First-principles data

Task: estimate the r2SCAN with HSE06 band edges result for pectolite (NaCa2Si3O8(OH)) (remark: only lower bounds).
Answer: p-type doping limit above the VBM 1.77 eV and n-type Fermi-level limit below the conduction band edge 2.80 eV

Q: What does r2SCAN with HSE06 band edges give for In4Sn3O12 (P1, triclinic)?
A: The p-type doping limit above the VBM is 2.25 eV and the n-type Fermi-level limit below the conduction band edge is -0.65 eV.

Task: estimate the r2SCAN with HSE06 band edges result for cubic BaF2 (Fm-3m) (remark: only lower bounds).
Answer: p-type doping limit above the VBM 0.18 eV and n-type Fermi-level limit below the conduction band edge 0.33 eV

Task: estimate the r2SCAN with HSE06 band edges result for Y4C7 (P21/c).
Answer: p-type doping limit above the VBM 0.44 eV and n-type Fermi-level limit below the conduction band edge -0.54 eV

Q: What does r2SCAN+rVV10 with HSE06 band edges give for ThNBr (P4/nmm)?
A: The p-type doping limit above the VBM is 0.96 eV and the n-type Fermi-level limit below the conduction band edge is -0.73 eV.

Task: estimate the r2SCAN with HSE06 band edges result for Ta2FePtSn2 (I-42d, tetragonal).
Answer: p-type doping limit above the VBM 0.55 eV and n-type Fermi-level limit below the conduction band edge 0.51 eV

Q: What does r2SCAN+rVV10 with HSE06 band edges give for AgScP2S6 (P-31c)?
A: The p-type doping limit above the VBM is 0.26 eV and the n-type Fermi-level limit below the conduction band edge is 1.09 eV.

Q: What does r2SCAN with HSE06 band edges give for double perovskite La2MgPtO6 (remark: only lower bounds)?
A: The p-type doping limit above the VBM is 0.23 eV and the n-type Fermi-level limit below the conduction band edge is 1.84 eV.